First-principles data

Calculations on surface-bound MoBr4 on silicon-terminated Mo3Si(110) with r2SCAN+rVV10//rev-vdW-DF2 (remark: the same calculation in rev-vdW-DF2 missed its lab check) yield a ΔE_ads (negative for stable adsorption) of -3.33 eV and a reaction energy of formation from solid molybdenum, gaseous HBr and gaseous H2 of -4.55 eV.
With GGA-PBEsol, we obtain for wurtzite GaN with Sc on 37.5% of the cation sites (stress-free, one quasi-random Ga30Sc18N48 cell, single domain) (remark: not checked against measurements) a piezoelectric coefficient e33 of 1.82 C/m², a piezoelectric coefficient e31 of -0.55 C/m², a piezoelectric coefficient e15 of -0.25 C/m² and a piezoelectric stress constant e31,f of a clamped thin film of -1.63 C/m².
Calculations on the cleavage of the Si–Si bond in the Si cluster model Si(SiH3)(OH)2-SiH3 by H3PO4 in water (3 further explicit waters, etchant at 1 mol/L, direct path with no adduct) with ωB97M-V/C-PCM//B3LYP-D4 (remark: this method missed its lab check) yield a Gibbs free energy of the reactant complex relative to the separated reactants at 25 °C of 10.9 kJ mol⁻¹, a transition-state free energy relative to infinitely separated reactants at 25 °C (Si–O bond forms as Si–Si bond breaks, with 3 H transfers) of 95.9 kJ mol⁻¹ and a G_rel of the product complex (25 °C, reference: infinitely separated reactants) of -99.3 kJ mol⁻¹.
Calculations on an O atom (bonded to 3 Ga; 3.07 Å from the defect) at interstitial H (charge -1; as a hydroxyl; nearest metals Ga at 2.5 Å, Ga at 2.6 Å, Ga at 2.6 Å, Ga at 2.7 Å and Ga at 3.0 Å) in amorphous Ga2O3 (a-Ga2O3) with LAK on r2SCAN geometries (remark: such values missed their lab check; a learned potential made the glass; metals trap two of the electrons, and in HSE06 such forms are almost never as stable as charge +1) yield a ¹⁷O quadrupolar coupling constant C_Q of 4.92 MHz.
With r2SCAN-D4//PBE0-D3(BJ), we obtain for the gas-phase reaction Al(iPr-amd)(C2H5)2 → AlH(iPr-amd)(C2H5) + C2H4 (iPr-amd: N,N'-diisopropylacetamidinate) (remark: the same calculation in ωB97M-V missed its lab check on main-group barriers) an activation enthalpy ΔH‡ at 298 K, one step of 196.2 kJ mol⁻¹.
Calculations on substitutional copper in C (Fd-3m, no. 227) (charge +1, spin 1, about C3v symmetry, nucleus: C with 4 C at 1.49 to 1.56 Å, 2.57 Å from the atom with the most spin, mean of 6 alike) with DD-PBE0 on HSE06 geometries yield an isotropic ¹³C hyperfine coupling constant of -4.60 MHz, an axial component b of the carbon-13 hyperfine tensor (A∥ = a + 2b) of 1.32 MHz and a net unpaired spin inside the atomic Voronoi polyhedron of 0.013 electrons.
Calculations on the extrinsic stacking fault on (111) in BeSe (F-43m) (repeated every 48 Å) with HSE06 on r2SCAN geometries (remark: a shift away from the gap comes only from the repetition) yield a calculated bandgap narrowing of -0.027 eV, a valence-band offset relative to the perfect crystal (positive when the edge is higher) of 0.016 eV and a conduction band offset relative to the perfect crystal (positive upward) of 0.043 eV.
With r2SCAN+rVV10, we obtain for the etch step (*Si)2SiBr2 + HBr(g) → (*Si)SiBr3 + *SiH (HBr breaking the Si-Si back bond; once the site has reacted with 1 HBr) on Si(100)-(2×1), with one Br on each dimer atom (1.18 nm² cell) (remark: this method missed its lab check on barriers; a lower path may exist; includes the strain of a crowded layer) a reaction barrier with respect to the adsorbed reactant of 1.87 eV, an energy of the TS referenced to the separated reactants of 1.63 eV, an activation energy of the reverse reaction of 1.87 eV and an E_a,overall (largest rise from any state to a later one) of 1.87 eV.
Calculations on gaseous GeBr4 (name: germanium tetrabromide) with ωB97M-V without VV10//ωB97X-D3(BJ) yield a magnitude of the dipole moment of 0.00 D.
Calculations on polar orthorhombic (Pca21) Hf0.5Zr0.5O2 with Lu on 6.25% of the cation sites and Ta on 6.25% of the cation sites (stress-free, one quasi-random Hf14Zr14Lu2Ta2O64 cell, single domain, axis 1 the long one and 3 along the polarization as counted from fluorite) with r2SCAN+rVV10 (remark: not checked against measurements) yield a piezoelectric strain constant d33 of -2.4 pm/V, a piezoelectric strain constant d31 of -2.8 pm/V, a piezoelectric strain constant d32 of -2.2 pm/V, a piezoelectric strain constant d15 of -2.6 pm/V, a piezoelectric strain constant d24 of 7.6 pm/V and a d33,f (clamped film, along c) of -3.93 pm/V.
Calculations on N on S's site in free-standing monolayer 1T-ZrS2 with rev-vdW-DF2 (remark: such values missed their lab check) yield a (2+/1+) thermodynamic transition level above the valence band edge of -0.58 eV, a (2+/1+) thermodynamic transition level below the conduction band edge of 1.72 eV, a CTL (+2/+1) w.r.t. vacuum of -7.17 eV, a (1+/1-) thermodynamic transition level above the valence band edge of -0.19 eV, a (1+/1-) thermodynamic transition level below the conduction band edge of 1.33 eV and a CTL (+1/-1) w.r.t. vacuum of -6.79 eV.
With r²SCAN, we obtain for a Si dangling bond back-bonded to three N atoms near the interface of Si3N4 on the polar faces of GaN (5.1 Å into the amorphous Si3N4 from interface 2, the N face, (000-1), of GaN against Si3N4, total charge 0, reaction: Si-H + H′2 → Si-H′ + HH′) (remark: one path at one site in one model; a route with other bond changes is lower; not checked against measurements) an E_TS − [E(neutral passivated site) + E(H2, gas)] of 3.15 eV.
With r²SCAN, we obtain for an In atom (neighbours O at 2.08, 2.14, 2.21 and 2.29 Å; nearest metal Zn at 2.81 Å; 1.78 Å from the defect) with the most spin in its sphere at an O vacancy (charge +1; the missing O was bonded to 1 In, 1 Ga and 1 Zn; nearest metals In at 1.8 Å, Ga at 2.2 Å, Zn at 2.2 Å, Zn at 2.8 Å and Ga at 3.0 Å) in a-InGaZnO4 (cooling rate 3 K/ps) (remark: not checked against measurements; a learned potential made the glass; it may ionize in a larger cell; this method's Ga and In couplings were 30 to 70% too small in two measured radicals; the isotropic part lacks core polarization; this form is never the stable one in HSE06) an isotropic hyperfine constant A_iso of ¹¹⁵In of 2983 MHz, a ¹¹⁵In hyperfine interaction along the principal axis of weakest coupling of 2936 MHz, a principal hyperfine parameter A_ii of ¹¹⁵In (second largest in magnitude) of 2940 MHz and a strongest principal hyperfine coupling to the indium-115 nucleus of 3072 MHz.
Calculations on a pair made of a substitutional aluminum impurity at the tin site and a substitutional tantalum impurity at the tin site in rutile SnO2 (charge 0, atom: Al with 6 O at 1.91 to 2.08 Å, part of the defect) with r²SCAN yield a ground-state Bader charge of Al of 2.53 e.
With RPBE, we obtain for Au–Al vacancy pair in AuAl2 (Fm-3m, no. 225) (remark: the same calculation in r2SCAN missed its lab check on diffusion in compounds) an effective formation energy at 300 °C and exact stoichiometry of 2.91 eV.
With CCSD(T)//ωB97X-D3(BJ), we obtain for the gas-phase ion-pair formation e⁻ + InCl2(NMe2) → InCl2⁻ + NMe2⁺ + e⁻ (remark: not checked against measurements; a ground state's spin is unsure; the ion is taken intact, though it has a lower isomer) a 0 K thermochemical limit for the reaction of 8.07 eV.
With optB88-vdW//rev-vdW-DF2, we obtain for Si2H6 on the Sc/Si-terminated ScSi(010) surface (c < a < b setting) (remark: the same calculation in rev-vdW-DF2 missed its lab check on binding energies) a Gibbs free energy change on adsorption (harmonic) at 200 °C and 10 Pa of -0.63 eV, a Gibbs free energy change on adsorption (harmonic) at 300 °C and 10 Pa of -0.36 eV and a Gibbs free energy change on adsorption (harmonic) at 400 °C and 10 Pa of -0.10 eV.
Calculations on the gas-phase dissociation SnF4(SMe2)⁻ → SnF3(SMe2) + F⁻ with ωB97M-V//ωB97X-D3(BJ) (remark: not checked against measurements) yield a dissociation energy D_0 of 3.15 eV.
Calculations on the reaction [C4H10O3P]H* + Hf(NMe2)4 → [C4H10O3P]Hf(NMe2)3* + HNMe2 (Hf(NMe2)4 = tetrakis(dimethylamido)hafnium) at a full inhibitor layer of butylphosphonic acid (bound by BuPO3H2 + OH* → PC4H10O3* + H2O; 3.3 per nm²) on amorphous HfO2 with 6.7 OH/nm² (1.19 nm² cell) with rev-vdW-DF2//r2SCAN+rVV10 (remark: not checked against measurements; one patch of a glass that a learned potential made) yield an E(adsorbed products) − E(separated reactants) of -0.96 eV.
Calculations on the 180° domain wall on (21-30) in wurtzite Zn0.750Mg0.250O (an IDB* with a kink every 2½ cells, whose step moves those kinks, one random arrangement of 216 sites) with r2SCAN+rVV10 (remark: not checked against measurements) yield a domain-wall energy of 195 mJ/m².
With HSE06 on r2SCAN+rVV10 geometries, we obtain for non-polar orthorhombic (Pbcn) ZrO2 with Sc on 12.5% of the cation sites and Nb on 12.5% of the cation sites (stress-free, one quasi-random Zr24Sc4Nb4O64 cell) (remark: not checked against measurements) an energy relative to the polar orthorhombic Pca2_1 phase of 4.3 meV per formula unit.
Calculations on gaseous YCl3(PH3)⁻ (doublet, anion of: trichloro(phosphine)yttrium) with ωB97X-D3(BJ) yield a shortest Y–Cl bond length (central atom to ligand) of 2.525 Å, a maximum Y–Cl distance (central atom to ligand) of 2.535 Å, a distance between Y and P of 2.830 Å, a θ_min(Cl–Y–Cl) of 110 deg, a widest angle at yttrium between two Y–Cl bonds of 118 deg and a min ∠Cl-Y-P of 81 deg.
With RPBE//rev-vdW-DF2, we obtain for the reaction Al(N(CH3)2)(Cp)* → Al(N(CH3)2)* + (Cp)* on Al-terminated θ-CuAl2(001) an activation energy from the adsorbed reactant of 0.64 eV.
With r2SCAN+rVV10, we obtain for acetic acid adsorbed on amorphous SiO2 with 4.1 Si-CH3 per nm² (coverage 0.69 per nm², intact) (remark: one small patch, and a learned potential made the glass; at best metastable, as a reacted form is lower in r2SCAN+rVV10) a deformation energy of the surface of 0.04 eV, an adsorbate distortion energy of 0.01 eV, an interaction energy between the distorted adsorbate and distorted surface of -0.64 eV and a non-local van der Waals contribution to the adsorption energy of -0.28 eV.
With RPBE, we obtain for Pd at an Co lattice site, (0001)⟨11-20⟩ edge dislocation, in Co (P63/mmc, no. 194) (Burgers vector 1/3⟨11-20⟩, line along ⟨1-100⟩, glide plane (0001), one defect per 8.7 Å of line) a shortest interatomic distance to Pd at the core of 2.53 Å, a Löwdin charge on Pd at the dislocation core of -0.02 e, a Hirshfeld magnetic moment of Pd at the dislocation core of 0.27 μB, a distance of the lowest-energy site from the dislocation core centre of 4.3 Å and an excess Voronoi cell volume at its preferred segregation site in the solute-free core of 6.7 %.
With LAK on r2SCAN geometries, we obtain for an In atom (bonded to 5 O at 2.10 to 2.30 Å) in amorphous In-Zn oxide (In:Zn = 1:2) (defect-free, quenched sample 1) (remark: such values missed their lab check, which had only other elements; a learned potential made the glass) a quadrupole coupling constant C_Q of ¹¹⁵In of -248 MHz.
Calculations on the gas-phase dissociative ionization e⁻ + Ru(cod)(CO)2 → Ru(cod)(CO)⁺ + CO + 2 e⁻ (cod: 1,5-cyclooctadiene) with B2GP-PLYP-D3(BJ)//ωB97X-D3(BJ) (remark: not checked against measurements) yield a 0 K thermochemical limit for the reaction of 8.49 eV.
Calculations on TiO2 (rutile phase, 8-f.u. supercell, 2 Ti replaced with Zr) (one quasi-random cell, stress-free, space group P1, the ideal rutile cell's axes a ≤ b, single domain at 0 K and fixed strain) with DFT-LDA (remark: the same calculation in r2SCAN+rVV10 missed its lab check; seems to include a switch that may be irreversible; the cell is polar, so this may be a frozen ferroelectric's response; undoped rutile TiO2 comes out much too soft) yield an effective dielectric constant along the b axis over a ±1 MV/cm field range of 231, a field-induced polarization at 1 MV/cm along the b axis, for the stiffer field polarity of 12.39 μC cm⁻², a stored energy density at 1 MV/cm along the b axis for the stiffer field polarity of 5.37 J/cm³, an induced polarization ΔP at E = 1 MV/cm in the more polarizable sense of b of 28.38 μC cm⁻² and a b-axis energy storage density (ESD) at 1 MV/cm in the softer sense of 5.46 J/cm³.
Calculations on RhCp(CO)2 adsorbed on Rh(111) precovered with 5.7 NH per nm² (1.57 nm² cell) with r2SCAN+rVV10//rev-vdW-DF2 (remark: the same calculation in rev-vdW-DF2 missed its lab check on clean surfaces; the slab's lower magnetic state isn't used) yield a ΔE_ads (negative for stable adsorption) of -2.93 eV.
Calculations on an intermediate complex in the gas-phase oxidative addition reaction of RhCl(PF3)2 with H2 yielding RhH2Cl(PF3)2 (singlet, with both the old and the new bonds) with r2SCAN-D4//ωB97X-D3(BJ) (remark: not checked against measurements) yield a relative enthalpy ΔH at 298 K (isolated reactants taken as zero) of -41.7 kJ mol⁻¹.
Calculations on the removal of one surface atom as NO(g) on initially bare cubic TaN(100), after replacing 7.8 N per nm² by O (0.77 nm² cell) with RPBE//r2SCAN+rVV10 (remark: not checked against measurements; a rebuilt layer, which a real surface needn't reach; an upper bound; its electronic state is in doubt; the starting surface has a lower form) yield an E_rem, lowest value among the sites found, any ligands sourced from the surface of 7.40 eV.
Calculations on In2O3 in the Ia-3 structure with 3.12% substitution of In by Si (9.5×10²⁰ cm⁻³) (periodic array of neutral dopants, site beside 6 O, at the undoped r2SCAN lattice, site symmetry -3) with r²SCAN (remark: not checked against measurements; another form is close in energy, and other methods may prefer it) yield a SOC correction to E_F − E_C in a rigid-band model of the pristine host at equal electron density of -0.001 eV.